First-principles data

Crystal; System; Theory; Remark; Decadic logarithm of the forward rate coefficient in s⁻¹ at 200 °C; Decadic logarithm of the forward rate coefficient in s⁻¹ at 300 °C; Decadic logarithm of the forward rate coefficient in s⁻¹ at 400 °C
the reaction RuF5* → RuF4* + F* on Ru/Si-terminated CsCl-type RuSi(110) precovered with 14.4 Si per nm²; 0.97 nm² cell; harmonic transition-state theory on RPBE//rev-vdW-DF2; "an adsorbed state may be short-lived; it may split as it lands; no saddle was found on the path; may be too fast, as any rise to the separated fragments isn't counted; further bonds break past the saddle"; 13.0; 13.1; 13.1
the reaction Ru(PhEt)(chd)* → Ru(cyclo[CH2CHCHCHCHCH])(PhEt)* + H* on Ru(10-15) precovered with 5.9 CO per nm²; 1.69 nm² cell, PhEt: ethylbenzene, chd: 1,3-cyclohexadiene; harmonic transition-state theory on rev-vdW-DF2; "this method missed its lab check on clean surfaces' barriers; a bond is so stretched that an adsorbate may be little more than its pieces; an adsorbate's ring lies on the surface, and has nearly left its metal; may be too fast, as any rise to the separated fragments isn't counted"; 9.0; 9.6; 10.0